Within scalar-relativistic CCSD(T), a single gas-phase pair of neutral Ar and Ta atoms (zero of energy at infinitely separated atoms, lowest electronic state obtained) (remark: not checked against measurements; lacks spin-orbit coupling, which matters here) is found to have an energy relative to the separated atoms at R = 2.8 Å of 0.238 eV, an energy relative to the separated atoms at R = 3 Å of 0.144 eV, an energy relative to the separated atoms at R = 3.25 Å of 0.068 eV and an energy relative to the separated atoms at R = 3.5 Å of 0.022 eV.

Within r²SCAN+rVV10//rev-vdW-DF2, AlH(CH3)Cl(ads) → Al(CH3)Cl(ads) + H(ads) on IrAl(110) with mixed Al/Ir termination (remark: the same calculation in rev-vdW-DF2 missed its lab check; a bond is so stretched that an adsorbate may be little more than its pieces; no saddle was found on the path) is found to have a forward barrier on the proposed reaction coordinate, measured from the adsorbed reactant of 0.23 eV.

Within r²SCAN + transition-state theory with r²SCAN vibrations, hexagonal TaSi2 [P6_222] (0.2 at% Si above stoichiometry) (remark: this method missed its lab check on diffusion in compounds; a lower path may exist) is found to have an Ea of Si net-transport diffusivity (not tracer) at 300 °C, ⊥ c of 3.50 eV, a base-10 logarithm of the in-plane (basal) diffusion coefficient of Si for net transport rather than tracer motion, in cm²/s, at 100 °C of -47.8, a base-10 logarithm of the in-plane (basal) diffusion coefficient of Si for net transport rather than tracer motion, in cm²/s, at 300 °C of -31.3, a base-10 logarithm of the in-plane (basal) diffusion coefficient of Si for net transport rather than tracer motion, in cm²/s, at 400 °C of -26.7, a frequency factor D0 for net silicon transport perpendicular to the c axis (not tracer diffusion) of 0.3 cm²/s and an activation volume for net-transport (non-tracer) diffusion of Si in the basal plane of 1.39 atomic volumes.

Within PBE0-D3(BJ)//ωB97X-D3(BJ), the reaction Mo(CO)2(NH3)(g) + e⁻ → Mo(CO)2⁺(g) + NH3(g) + 2e⁻ (remark: not checked against measurements; a ground state's spin is unsure) is found to have a thermodynamic threshold energy at 0 K of 8.31 eV.

Within r2SCAN, Hf0.5Zr0.5O2 in the polar orthorhombic Pca2_1 structure doped with Si at 3.12% of cation sites and containing uncompensated O vacancies at 1.56% of O sites (zero external stress, one special quasi-random Zr16Hf15SiO63 cell, domain-wall-free switching with interchange of the spacer and polar layers) (remark: not checked against measurements) is found to have an activation barrier for ferroelectric switching of 74.1 meV per formula unit, a relative energy of the reversed state (initial state = 0, dopants not redistributed) of 6.1 meV per formula unit and a half the switched polarization along c of 48.5 μC/cm².

Within r²SCAN-D4//ωB97X-D3(BJ) (ωB97X-V for some structures), the reactant complex of the gas-phase abstraction Ru(chd)(CO)3 + OH → Ru(cyclo[CH2CHCHCHCHCH])(CO)3 + H2O (doublet; chd: 1,3-cyclohexadiene) (remark: not checked against measurements) is found to have a ΔH_298 with respect to the isolated reactants of -124.7 kJ mol⁻¹.

a single Ru adatom on Cu(111) with 0.25 ML Ir substituted into the top layer was studied in transition-state theory on r²SCAN+rVV10 (remark: not checked against measurements; the added element's arrangement is assumed), where its surface-diffusion hop rate per path, lowest-barrier direction, 25 °C equals 57 s⁻¹, its surface-diffusion hop rate per path, lowest-barrier direction, 100 °C equals 7400 s⁻¹, its surface-diffusion hop rate per path, lowest-barrier direction, 250 °C equals 1.9e+06 s⁻¹ and its surface-diffusion hop rate per path, lowest-barrier direction, 400 °C equals 4.1e+07 s⁻¹.

a single gas-phase pair of neutral Cl and Xe atoms (pair potential normalized to the Coulomb repulsion of the bare nuclei, lowest electronic state obtained) was studied in scalar-relativistic r²SCAN (remark: not checked against measurements), where its Coulomb screening factor for atoms 1.2 Å apart equals 0.00767, its Coulomb screening factor for atoms 1.3 Å apart equals 0.00567, its Coulomb screening factor for atoms 1.4 Å apart equals 0.00416, its Coulomb screening factor for atoms 1.5 Å apart equals 0.00306, its Coulomb screening factor for atoms 1.6 Å apart equals 0.00226 and its Coulomb screening factor for atoms 1.8 Å apart equals 0.00121.

The reaction N-H* + SiH2I2 → N-SiH2I* + HI on amorphous Si3N4 with 4.3 NH2 and 4.3 NH per nm² (1.16 nm² cell) was studied in optB88-vdW//r²SCAN+rVV10 (remark: not checked against measurements; its edge-sharing tetrahedra may be unusually reactive; one patch of a glass that a learned potential made; the adsorbed by-product has given its proton to another atom; the slab has a lower form), where its reaction energy from the separated reactants to the adsorbed products equals -1.52 eV and its by-product desorption energy equals 1.15 eV.

(0001) cleavage of trigonal La2O3 [P-3m1] (A-type structure, cut between atomic planes 1.79 Å apart, with O outermost on both sides) was studied in r2SCAN, where its energy per unit area to pull the two half-crystals rigidly apart by 0.15 Å equals 0.077 J m⁻², its energy per unit area to pull the two half-crystals rigidly apart by 0.3 Å equals 0.246 J m⁻², its energy per unit area to pull the two half-crystals rigidly apart by 0.45 Å equals 0.444 J m⁻², its energy per unit area to pull the two half-crystals rigidly apart by 0.6 Å equals 0.640 J m⁻², its energy per unit area to pull the two half-crystals rigidly apart by 0.8 Å equals 0.872 J m⁻² and its energy per unit area to pull the two half-crystals rigidly apart by 1.05 Å equals 1.102 J m⁻².

Within r²SCAN + a Boltzmann-Landauer line model, a polycrystalline bcc W interconnect line with no liner (2:1 depth:width trench, 295 K, diffuse surface scattering, grain length = wire width) (remark: not checked against measurements; some of the line model's inputs missed their lab checks; the comparison may favor copper) is found to have a resistance ratio versus Cu with 1 nm liner at 10 nm trench width of 2.11, a resistance ratio versus Cu with 1 nm liner at 20 nm trench width of 2.62 and a resistance ratio versus Cu with 1 nm liner at 50 nm trench width of 2.92.

dissociative electron attachment to gas-phase HfClBr2 yielding Br⁻ and HfClBr was studied in ωB97M-V//ωB97X-D3(BJ) (remark: not checked against measurements; spin-contaminated), where its thermodynamic threshold energy at 0 K equals 1.04 eV.

COH on Rh(111) with 6.0 preadsorbed O atoms per nm² (simulation cell of 1.01 nm² in the surface plane) was studied in optB88-vdW//rev-vdW-DF2 (remark: the same calculation in rev-vdW-DF2 missed its lab check on clean surfaces), where its ΔE_form with CH4, H2O and H2 gases as the energy reference equals 1.05 eV and its ΔΔE_ads vs. clean surface (positive = weaker binding) equals 0.16 eV.

Within harmonic transition-state theory on r²SCAN+rVV10//rev-vdW-DF2, *N2H4 + *F → *NH2NH + *HF on Ir(211) (remark: the same calculation in rev-vdW-DF2 missed its lab check on barriers) is found to have a log10 of the forward rate constant in s⁻¹ at 200 °C, per site at unit coverages of 9.1, a log10 of the forward rate constant in s⁻¹ at 300 °C, per site at unit coverages of 9.6, a log10 of the forward rate constant in s⁻¹ at 400 °C, per site at unit coverages of 10.0 and a log10 of the backward rate constant in site⁻¹ s⁻¹ at 300 °C and unit coverages of 12.0.

Within r²SCAN+rVV10//rev-vdW-DF2, CH3CH(CH3)CH3 adsorbed on N-terminated ε-TaN(10-11) (remark: the same calculation in rev-vdW-DF2 missed its lab check on binding energies) is found to have an adsorption free energy in the harmonic approximation at 200 °C and 10 Pa of 0.35 eV, an adsorption free energy in the harmonic approximation at 300 °C and 10 Pa of 0.58 eV and an adsorption free energy in the harmonic approximation at 400 °C and 10 Pa of 0.82 eV.

the gas-phase reaction Ca(OEt)2 → CaH(OEt) + MeCHO was studied in r²SCAN-D4//PBE0-D3(BJ) (remark: not checked against measurements; the saddle lies below the separated products), where its single-step barrier height in enthalpy at 298 K equals 151.1 kJ mol⁻¹.